{"formula": "α-cristobalite SiO2(101) with a single-silanol density of 4.9 nm⁻²", "case": "band of the bend of OH bonded to Hf (mixed with the torsion of OH bonded to Si; one mode per cell) at the reacting site before the step O-HfCl2(OH)* + H2O → O-HfCl(OH)2* + HCl (earlier: HfCl4 binds at O-H and loses Cl as HCl, then H2O replaces the grafted group's Cl with OH, releasing HCl), 1.6 nm² cell", "xc": "rev-vdW-DF2", "remark": "such values missed their lab check in r2SCAN+rVV10", "harmonic frequency [cm^-1]": 615}